According to r2SCAN+rVV10//rev-vdW-DF2, the reaction CH3OH* → CH3O* + H* on Ru(0001) precovered with 1.3 COD per nm² (1.59 nm² cell, cod: 1,5-cyclooctadiene) (remark: the same calculation in rev-vdW-DF2 missed its lab check on clean surfaces' barriers; any barrier to entering the layer is left out) has a saddle-point energy with respect to the gaseous reactant of -0.12 eV.
According to rev-vdW-DF2, the reaction Ir(hfac)(CO)2* → Ir(CF3C(O)CC(CF3)O)(CO)2* + H* on Ir(111) precovered with 5.6 NH per nm² (1.61 nm² cell, hfac: hexafluoroacetylacetonate) (remark: this method missed its lab check on clean surfaces' barriers; the layer has a lower arrangement that the search missed; the barrier may be too high, as the path starts above the reactants' lowest state; counts from the reactant's rearranged layer; the top may be too high, as its layer is in a higher form than the reactant's; the search may have missed a lower arrangement of the layer) has a saddle-point energy with respect to the gaseous reactant of -0.78 eV and a transition-state destabilisation relative to the clean surface, both energies referenced to the gas (positive = less stable) of 1.01 eV.
According to RPBE//rev-vdW-DF2, H loss from adsorbed Si3H8 to give SiH3SiH2SiH2* and H* on the Ni/Si termination of NiSi(111) after preadsorption of 2.6 PF3/nm² (surface cell area 1.16 nm²) (remark: any barrier to entering the layer is left out) has a saddle-point energy with respect to the gaseous reactant of 1.14 eV.
According to rev-vdW-DF2, the reaction Sc(N(CH3)2)3* → Sc(CH3NCH2)(N(CH3)2)2* + H* on Al/Sc-terminated Al3Sc(111) precovered with 3.4 N(CH3)2 per nm² (surface cell area 2.03 nm²) (remark: this method missed its lab check on clean surfaces' barriers; the surface itself rearranges; the layer rearranges into a higher form than its reference, and a lower one may exist) has a saddle-point energy with respect to the gaseous reactant of -0.36 eV and a transition-state destabilisation relative to the clean surface, both energies referenced to the gas (positive = less stable) of 1.65 eV.
According to RPBE//rev-vdW-DF2, the reaction SiHCl3* → SiHCl2* + Cl* on Si/Ti-terminated Ti5Si3(0001) (remark: the saddle has no imaginary mode on a rigid slab; the program warned about an electronic state; the barrier may be too low, as DFT didn't follow the whole path; it probably has a faster way to split) has a saddle-point energy with respect to the gaseous reactant of -1.23 eV.
At the RPBE//rev-vdW-DF2 level, the reaction Si3H8* → SiH3SiH2* + SiH3* on Si-terminated TaSi2(10-12) whose surface already holds 7.9 CH3O per nm² (surface cell area 1.53 nm²) (remark: the layer has a lower arrangement that the search missed; the surface itself rearranges; counts from the reactant's rearranged layer; the top may be too high, as its layer is in a higher form than the reactant's; the search may have missed a lower arrangement of the layer; may include a further rebuilding of the surface; getting through the layer probably has a higher barrier; only an estimate, as no saddle converged) shows a saddle-point energy with respect to the gaseous reactant of 3.09 eV.
At the RPBE//rev-vdW-DF2 level, the reaction Rh(EtCp)(chd)* → Rh(EtCp)* + chd* on Rh(111) precovered with 7.6 O per nm² (1.57 nm² cell, chd: 1,3-cyclohexadiene) (remark: the layer has a lower arrangement that the search missed; counts from the reactant's rearranged layer; the top may be too high, as its layer is in a higher form than the reactant's; the search may have missed a lower arrangement of the layer; any barrier to entering the layer is left out; DFT didn't follow the whole path) shows a saddle-point energy with respect to the gaseous reactant of 1.60 eV.
According to optB88-vdW//rev-vdW-DF2, the reaction Si3H8* → SiH3SiH2* + SiH3* on Si-terminated Mo3Si(110) precovered with 3.0 CO per nm² (1.35 nm² cell) (remark: the same calculation in rev-vdW-DF2 missed its lab check on clean surfaces' barriers) has a saddle-point energy with respect to the gaseous reactant of -1.55 eV and a transition-state destabilisation relative to the clean surface, both energies referenced to the gas (positive = less stable) of -0.03 eV.
According to rev-vdW-DF2, AlH(CH3)2* decomposition to Al(CH3)2* + H* over Al/Rh-terminated RhAl(110) with 15.8 atoms/nm² of predeposited rhodium (surface cell area 1.01 nm²) (remark: this method missed its lab check on clean surfaces' barriers; the top lies below the separated reactants or products) has a saddle-point energy with respect to the gaseous reactant of -3.17 eV.
According to rev-vdW-DF2, the surface reaction HCOOH_ads → CHOH_ads + O_ads on Mo(321) with 9.0 × 10¹⁴ cm⁻² of preadsorbed CO (surface cell area 1.11 nm²) (remark: this method missed its lab check on clean surfaces' barriers; the layer has a lower arrangement that the search missed; the barrier may be too high, as the path starts above the reactants' lowest state; the layer rearranges into a higher form than its reference, and a lower one may exist; the search may have missed a lower arrangement of the layer; any barrier to entering the layer is left out) has a saddle-point energy with respect to the gaseous reactant of -0.70 eV.
At the RPBE//rev-vdW-DF2 level, the decomposition of SiH3Cl* to SiH3* + Cl* over silicon-terminated NbSi2(10-12) with preadsorbed iodine (5.2 atoms/nm²) (surface cell area 1.53 nm²) (remark: the saddle has no imaginary mode on a rigid slab; the surface itself rearranges; the layer rearranges into a higher form than its reference, and a lower one may exist) shows a saddle-point energy with respect to the gaseous reactant of 0.90 eV.
According to r2SCAN+rVV10//rev-vdW-DF2, the reaction RuCl4* → RuCl3* + Cl* on Al-terminated RuAl(100) precovered with 16.7 H per nm² (1.07 nm² cell) (remark: the same calculation in rev-vdW-DF2 missed its lab check on clean surfaces' barriers; the layer rearranges into a higher form than its reference, and a lower one may exist; any barrier to entering the layer is left out; may be bound too weakly, as this method favours another spin) has a saddle-point energy with respect to the gaseous reactant of -6.83 eV.